DFT results

| Compound | Symmetry | Method | Reflectivity at 450 nm [%] | Reflectivity at 550 nm [%] | Reflectivity at 633 nm [%] | Reflectivity at 650 nm [%] |
|---|---|---|---|---|---|---|
| orthorhombic intermetallic SrIr2Zn3 | Cmcm, no. 63 | r2SCAN | 45 | 52 | 51 | 52 |
| cubic intermetallic TiZn2 | Fd-3m, no. 227 | r2SCAN | 47 | 54 | 58 | 58 |
| BaCu3Zn2 | P6/mmm | r2SCAN | 46 | 70 | 77 | 78 |
| BaNb4O5F | P4/mmm | r2SCAN | 33 | 47 | 33 | 31 |
| cubic Ra2LaPtO6 (radium lanthanum platinum oxide) | Fm-3m, no. 225 | r2SCAN | 14 | 13 | 11 | 10 |
| monoclinic intermetallic NbAl | P2_1/m, no. 11 | r2SCAN | 53 | 51 | 53 | 53 |
| trigonal PdPtSb2 (palladium platinum antimonide) | P-3m1, no. 164 | r2SCAN | 54 | 67 | 69 | 69 |
| Sr3Ni2In3 | Cmcm | r2SCAN | 52 | 56 | 58 | 58 |
| orthorhombic intermetallic Zn5GaAl2 | Immm, no. 71 | r2SCAN | 90 | 90 | 90 | 90 |
| tetragonal Ag2MgAlTe4 (silver magnesium aluminum telluride) | I-4, no. 82 | r2SCAN+rVV10 | 23 | 16 | 15 | 14 |
| hexagonal Mg14GaSb (magnesium gallium antimonide) | P-6m2, no. 187 | r2SCAN | 85 | 85 | 84 | 84 |
| orthorhombic La2YRhAl3Si2 | Amm2, no. 38 | r2SCAN | 49 | 53 | 54 | 55 |
| orthorhombic intermetallic BaCaZn3 | Cmcm, no. 63 | r2SCAN | 61 | 71 | 75 | 75 |
| hexagonal Sr3AuAl3Ge2 (strontium gold aluminum germanide) | P-62m, no. 189 | r2SCAN | 53 | 61 | 56 | 55 |
| tetragonal ordered Mg0.5Zn0.5Ga3 | P4/mmm, no. 123 | r2SCAN | 91 | 91 | 91 | 91 |
| rhombohedral intermetallic Eu3Pd2 | R-3, no. 148 | r2SCAN | 46 | 50 | 53 | 54 |
| tetragonal Ba3Lu2O7 (barium lutetium oxide) | I4/mmm, no. 139 | r2SCAN | 2 | 10 | 38 | 40 |
| tetragonal La2Pd3AuP4 (lanthanum palladium gold phosphide) | P-4m2, no. 115 | r2SCAN | 46 | 46 | 42 | 42 |
| cubic intermetallic La6CoSn2 | Fm-3m, no. 225 | r2SCAN | 54 | 44 | 50 | 51 |
| rutile PtO2 | P42/mnm | r2SCAN | 29 | 30 | 27 | 26 |
| tetragonal intermetallic Ti4CoZn | P4/mmm, no. 123 | r2SCAN | 52 | 58 | 59 | 59 |
| rhombohedral Sr2Rh3Ge (strontium rhodium germanide) | R-3m, no. 166 | r2SCAN | 51 | 59 | 58 | 58 |
| tetragonal CaRh2GaSi (calcium rhodium gallium silicide) | P4/nmm, no. 129 | r2SCAN | 51 | 56 | 63 | 64 |
| Mg7Al10 | R-3m | r2SCAN | 83 | 82 | 82 | 82 |